DFT results

zinc-blende GaAs [F-43m], B on Ga's site next to O on As's site, charge -1, Cs symmetry
functional: PBEsol at r2SCAN's lattice
bond length O-B (at the defect, 64-site cell, one k-point): 1.321 Å